Compound & Space group & Method & Absorption cross section per particle volume (C$_{abs}$/V) for a small sphere immersed in water, 400 to 700 nm [μm²/μm³] & Absorption cross section per particle volume (C$_{abs}$/V) for a small sphere immersed in water, 700 to 1350 nm [μm²/μm³] \\
\hline
Ca$_{2}$MgPd$_{5}$Zn$_{2}$ & P4/mbm, #127 & r2SCAN & 25 & 5.1 \\
MgZrAgZn & F$\bar{4}$3m, #216 & r2SCAN & 23 & 5.6 \\
ScMg$_{5}$ & C2/m, #12 & r2SCAN & 13 & 3.0 \\
Zr$_{2}$PSe$_{2}$ & R$\bar{3}$m, #166 & r²SCAN+rVV10 & 12 & 9.3 \\
Au$_{2}$InGa & C2/m, #12 & r2SCAN & 6.1 & 2.0 \\
Zr$_{3}$Ni$_{6}$Ga$_{2}$ & Im$\bar{3}$m, #229 & r2SCAN & 15 & 4.1 \\
Ni3AuN & Pmmm & r2SCAN & 17 & 4.7 \\
Ca$_{2}$Rh$_{3}$GaGe$_{4}$ & P$\bar{4}$m2, #115 & r2SCAN & 26 & 5.2 \\
Ti$_{5}$PtSb$_{3}$ & P6$_{3}$/mcm, #193 & r2SCAN & 15 & 4.7 \\
KSn$_{2}$ & P6$_{3}$/mmc, #194 & r2SCAN & 23 & 3.8 \\
ZnGa$_{6}$Al & Amm2, #38 & r2SCAN & 4.0 & 1.8 \\
La$_{2}$SnSi$_{2}$ & P4/mbm, #127 & r2SCAN & 14 & 5.4 \\
Zr4C2Te & R-3m & r2SCAN & 16 & 5.8 \\
Sc$_{3}$Au$_{2}$Ga$_{3}$ & P$\bar{6}$2m, #189 & r2SCAN & 17 & 3.8 \\
Li6Mg3Tl & P21/m & r2SCAN & 20 & 3.6 \\
LaPdAuSn & P$\bar{3}$m1, #164 & r2SCAN & 18 & 10 \\
Nb$_{4}$MoRh & P2/m, #10 & r2SCAN & 11 & 2.7 \\
Mo2FeB2 & Immm & r2SCAN & 12 & 3.4 \\
Sc$_{5}$Pd$_{2}$As & I4/mcm, #140 & r2SCAN & 21 & 5.9 \\
Pd$_{2}$HfIn & P4/mmm, #123 & r2SCAN & 19 & 5.8 \\
HfTi$_{6}$Mn$_{2}$ & C2/m, #12 & r2SCAN & 9.5 & 4.3 \\
V$_{4}$Ge$_{2}$CN & P$\bar{3}$m1, #164 & r2SCAN & 16 & 5.2 \\
HfZrAu$_{6}$ & Pmm2, #25 & r2SCAN & 17 & 5.3 \\
YRuAl$_{3}$ & Pm$\bar{3}$m, #221 & r2SCAN & 15 & 5.2 \\